Simulation summary

Compound & Space group & Case & Method & Remark & Result \\
\hline
trigonal Cd$_{2}$Mg$_{3}$Se$_{6}$Zn & P3m1, no. 156 & neutral Mg monovacancy (site 1 of 3), 48-atom supercell, elemental reference states & mBEEF & doubtful: it includes the strain energy of another functional's geometry & ΔE$_{f}$ 5.2 eV \\
orthorhombic AlF$_{4}$Na & Cmcm, no. 63 & (110) facet, 7.1 Å thick film & HSE06 hybrid DFT & - & E$_{vac}$ − E$_{CBM}$ 1.3 eV \\
TaNbPd4 & Cmmm & - & HISS & - & density of electronic states g(E) within roughly 0.4 eV on either side of the Fermi level 0.327 states/eV per atom; ΔE$_{mix}$ vs. I4/mmm TaPd$_{2}$ and I4/mmm NbPd$_{2}$ -1.099 meV/atom \\
triclinic Ge$_{3}$Si$_{4}$Sn$_{5}$ & P1, no. 1 & neutral Si monovacancy (next to 2 Si and 2 Sn), 24-atom supercell, elemental reference states & LAK & doubtful & ΔE$_{f}$ 1.8 eV \\
rhombohedral Cu$_{2}$NiSr & R-3m, no. 166 & (10-10) facet, 3.6 Å thick film & HSE06 hybrid DFT & - & calculated E$_{g}$ 0.0 eV \\
cubic BiZr & P2$_{1}$3, no. 198 & neutral interstitial Zr, 32-atom simulation cell & r2SCAN meta-GGA & - & density of electronic states g(E) within roughly 0.4 eV on either side of the Fermi level 0.539 states/eV per atom \\
monoclinic Ge$_{2}$N$_{2}$O & Cm, no. 8 & Li-for-Ge substitution, 1/12 substitution & r2SCAN meta-GGA & - & calculated width of the largest electronic gap close to E$_{F}$ 1.948 eV; calculated E$_{gap}$ (HOMO-LUMO) 0.598 eV \\
tetragonal Au$_{2}$Ge$_{2}$La & I4/mmm, no. 139 & - & vdW-DF2 & - & density of electronic states g(E) within roughly 0.4 eV on either side of the Fermi level 0.323 states/eV per atom \\